Computed values

Ca1 Li1 Mg1 S4 Y1 (space group P2/m) was studied in r2SCAN+rVV10, where its formation energy per atom equals -2.1 eV/atom.
LiMgScTeO6 (space group R3) was studied in r2SCAN, where its formation energy per atom equals -2.4 eV/atom.
Cd1 Ni4 O5 (space group P4/nmm) was studied in r2SCAN+U, where its formation energy per atom equals -1.2 eV/atom.
Within r2SCAN, CoIr2 (space group P-3m1) is found to have a formation energy per atom of 0.0 eV/atom.
NiAs-type MoN (space group P6₃/mmc) was studied in r2SCAN, where its formation energy per atom equals -0.5 eV/atom. Experimentally, MoN (phase not stated) has a formation enthalpy of -17 kcal/mol.
Within r2SCAN+rVV10, Ba1 O2 Y1 (space group P6₃/mmc) is found to have a formation energy per atom of -3.1 eV/atom.
Cu3 K1 O4 (space group Cmmm) was studied in r2SCAN+U+rVV10, where its formation energy per atom equals -0.9 eV/atom.
Cu2 O4 Pd1 (space group C2/m) was studied in r2SCAN, where its formation energy per atom equals -0.6 eV/atom.
Ba1 La3 Sb3 (space group R3c) was studied in r2SCAN+rVV10, where its formation energy per atom equals -1.3 eV/atom.
rock-salt EuO was studied in r2SCAN, where its formation energy per atom equals -3.0 eV/atom. Measurements on it find a formation enthalpy of -145.2 kcal/mol (298 K, corrected for assumed Eu2O3 content of EuO1.02 sample, aqueous solution calorimetry).
Ga2 P1 Sb1 (space group I4̄2d) was studied in r2SCAN, where its formation energy per atom equals -0.3 eV/atom.
Ga1 Se2 Y1 (space group R3̄m) was studied in r2SCAN+rVV10, where its formation energy per atom equals -1.4 eV/atom.
Within r2SCAN, Ca1 Ni1 O3 (space group P6₃22) is found to have a formation energy per atom of -1.9 eV/atom.
Mg1 Si4 Sn5 Te12 (space group P312) was studied in r2SCAN+rVV10, where its formation energy per atom equals -0.2 eV/atom.
Within r2SCAN, Bi1 O3 Rh1 (space group Pnma) is found to have a formation energy per atom of -1.1 eV/atom.
Within HSE06, bixbyite-type Bi₂O₃ is found to have a formation energy per atom of -1.0 eV/atom. In experiments on Bi2O3 (P21/c), the formation enthalpy is -577 kJ/mol (298 K).
Ag1 Ca15 O16 (space group C2/m) was studied in r2SCAN0, where its formation energy per atom equals -3.0 eV/atom.
Cs3K3Ge4O (space group P63mc) was studied in HSE06, where its formation energy per atom equals -0.4 eV/atom.
Within r2SCAN, Al5 Co1 (space group I4/mcm) is found to have a formation energy per atom of -0.2 eV/atom.
Within r2SCAN+rVV10, S2 Zr1 (space group P6₃/mmc) is found to have a formation energy per atom of -1.6 eV/atom. In the lab, S2 Zr1 (P-3m1) shows a formation enthalpy of -135.3 kcal/mol (298 K).
Ni5 Sc3 Sn5 Zr2 (space group Imm2) was studied in r2SCAN, where its formation energy per atom equals -0.7 eV/atom.
Within revTPSS, B1 Ni3 (space group Pnma) is found to have a formation energy per atom of -0.3 eV/atom. As measured, it has a formation enthalpy of -88.9 kJ/mol (orthorhombic, 298 K).
Within r2SCANh, Al2 Mg1 N4 Sn1 (space group I4̄) is found to have a formation energy per atom of -1.0 eV/atom.
Cu1 Hf6 Li2 Sc2 Se8 Te8 (space group P3m1) (no spin) was studied in r2SCAN+rVV10, where its formation energy per atom equals -1.3 eV/atom.